{"formula": "MnOsTa2", "sg": "P4/mmm", "xc": "WC", "net magnetic moment [μB per atom]": 0.1}
{"formula": "CaMgN3Ta", "sg": "P2_1/m", "xc": "hybrid DFT (HSE06)", "calculated band gap [eV]": 1.9}
{"formula": "MoSe3TaTe", "sg": "Pmm2", "xc": "hybrid DFT (HSE06)", "remark": "doubtful: it includes the strain energy of another functional's geometry", "formation energy [eV per atom]": -0.7}
{"formula": "FeAl3Si2", "sg": "Pbcn", "case": "Co substituting for Fe, 1 in 4", "xc": "MS-B86bl", "density of states within about 0.4 eV of the Fermi level [states/eV per atom]": 0.242}
{"formula": "Ga4NP2Sb(11-20)", "sg": "P3m1", "case": "7.6 Å thick layer", "xc": "SOGGA", "calculated band gap [eV]": 0.8}
{"formula": "CrTa4W(110)", "sg": "P4/mmm", "case": "4.5 Å thick layer", "xc": "DFT (r2SCAN)", "mean distance to the nearest neighbour [Å]": 2.531, "distance between the film's outermost nuclei [Å]": 2.129, "shortest distance between two atoms [Å]": 2.434}
{"formula": "AlGaIn2N5Sc", "sg": "Cm", "xc": "hybrid DFT (HSE06)", "density [g/cm³]": 5.531, "mean distance to the nearest neighbour [Å]": 1.995, "lattice constant a [Å]": 11.02, "lattice constant b [Å]": 3.338, "lattice constant c [Å]": 8.248, "β of the conventional cell [°]": 119.1}
{"formula": "Ca2MgRh2", "sg": "C2/m", "xc": "optB88-vdW+SOC", "density of states within about 0.4 eV of the Fermi level [states/eV per atom]": 0.543}
{"formula": "Bi2Sb2STe5", "sg": "P2/m", "xc": "DFT (LDA)", "remark": "doubtful: it includes the strain energy of another functional's geometry", "formation energy [eV per atom]": -0.2}
{"formula": "AgAu3Ta6", "sg": "Amm2", "xc": "SevenNet-l3i5 (machine-learned potential)", "bulk modulus [GPa]": 174}
{"formula": "CoPd2Sc3", "sg": "P4/mmm", "case": "Fe incorporated on the Co sublattice (Fe_{Co}), 1 out of 4", "xc": "DFT (r2SCAN)", "density of states within about 0.4 eV of the Fermi level [states/eV per atom]": 0.552, "spin polarisation near the Fermi level [%]": 2.72}
{"formula": "Ge2LaPd4(001)", "sg": "P4_2/mnm", "case": "5.9 Å thick layer", "xc": "DFT (r2SCAN)", "surface energy [J/m²]": 1.4}
{"formula": "Al3CuY2", "sg": "P3m1", "case": "Ag incorporated on the Cu sublattice (Ag_{Cu}), 1 out of 4", "xc": "hybrid DFT (HSE06)", "density of states within about 0.4 eV of the Fermi level [states/eV per atom]": 0.354}
{"formula": "VTeSe4", "sg": "C2/m", "xc": "rVV10", "mean spacing of the layers [Å]": 6.002}
{"formula": "InIr2U2", "sg": "P4/mbm", "case": "Cd incorporated on the In sublattice (Cd_{In}), 1 out of 6", "xc": "DFT (PBEsol)", "density of states within about 0.4 eV of the Fermi level [states/eV per atom]": 2.295, "spin polarisation near the Fermi level [%]": 18.90, "largest spin moment on one atom [μB]": 0.404}
{"formula": "ZrTiF6", "sg": "R-3m", "case": "Nb substituting for Zr, 1 in 4", "xc": "DFT (r2SCAN)", "remark": "doubtful: the cell isn't fully relaxed", "density of states within about 0.4 eV of the Fermi level [states/eV per atom]": 0.385, "spin polarisation near the Fermi level [%]": 4.58, "net spin moment of the cell [μB]": 2.114, "largest spin moment on one atom [μB]": 1.387}
{"formula": "Co2CuTa3", "sg": "P4/mmm", "xc": "DFT (r2SCAN)", "lattice constant a [Å]": 2.773, "lattice constant c [Å]": 11.04, "density [g/cm³]": 14.17, "mean distance to the nearest neighbour [Å]": 2.665, "mean distance from Ta to its 12 nearest neighbours [Å]": 2.717}
{"formula": "AlCo5(10-10)", "sg": "P-62m", "case": "14.9 Å thick layer", "xc": "DFT (PBEsol)", "work function [eV]": 4.6}
{"formula": "AlCaPt(100)", "sg": "P4/nmm", "case": "4.2 Å thick layer", "xc": "hybrid DFT (HSE06)", "calculated band gap [eV]": 0.0}
{"formula": "Au2Ga2ScY", "case": "(11-20) film, around 9 Å in thickness", "xc": "DFT (r2SCAN)", "work function [eV]": 4.3}
{"formula": "O6Pb2SbY", "sg": "C2/m", "case": "Sc incorporated on the Y sublattice (Sc_{Y}), 1 out of 4", "xc": "r2SCAN+SOC", "calculated widest gap near the Fermi level [eV]": 2.475, "calculated gap between filled and empty levels [eV]": 2.475}
{"formula": "O6PtRa2Sr", "sg": "Fm-3m", "xc": "r2SCAN+SOC", "density of states within about 0.4 eV of the Fermi level [states/eV per atom]": 0.588}
{"formula": "CaPbSTe", "sg": "P4/mmm", "xc": "MACE-MPA-0 (machine-learned potential)", "elastic constant C44 [GPa]": 16.13, "energy of mixing from CaPbTe2 and CaPbS2 in the P4/mmm structure [meV/atom]": 96.01, "Poisson's ratio (Hill average)": 0.279, "longitudinal speed of sound in a polycrystal [km/s]": 3.682, "transverse speed of sound in a polycrystal [km/s]": 2.040, "elastic Debye temperature [K]": 217.1}
{"formula": "LaIr2Al3", "sg": "Cmcm", "case": "(110) surface, 18.5 Å film", "xc": "HSE12", "work function [eV]": 3.2}